Q: What does BLYP give for RbBa2TaO5 (space group Immm) (remark: doubtful)?
A: The hole mass (harmonic mean over directions) is 3.078 m_e.

Q: What does WC give for strontium magnesium titanium oxide (SrMgTi2O6) (space group Fm-3m) (remark: doubtful)?
A: The hole mass (harmonic mean over directions) is 1.267 m_e.

Q: What does HSE give for Cd6S5Se (space group P3m1)?
A: The calculated band gap is 1.74 eV.

Task: estimate the GGA-PBEsol result for Cs2PtF4Cl2 (space group I4/mmm) (ε_[001] = -2%, uniaxial).
Answer: energy relative to the unstrained cell 0.387 meV/atom and uniaxial stress, positive in tension -0.277 GPa

Q: What does GGA-PBEsol give for rubidium magnesium cadmium fluoride (Rb2MgCdF6) (space group Fm-3m)?
A: The Poisson's ratio (Hill average) is 0.287, the longitudinal speed of sound in a polycrystal is 4.886 km/s, the transverse speed of sound in a polycrystal is 2.672 km/s and the elastic Debye temperature is 359.1 K.

Task: estimate the MS-B86bl result for CrCu5 (space group P4/mmm) (remark: not the ground state; doubtful).
Answer: density of states within about 0.2 eV of the Fermi level 0.529 states/eV per atom

Task: estimate the r²SCAN result for lithium thorium tin selenide (Li2ThSnSe4) (space group P2/m).
Answer: mean electron mass 0.79 electron masses

Task: estimate the CAM-B3LYP+SOC result for Na2HfTeO6 (space group R-3).
Answer: lowest optical phonon at the zone centre (negative if imaginary) 68.18 cm⁻¹